Formula	Space group	Theory	m_e* [m₀]
Hg2ZnSe3	C2	PBE+D3	0.45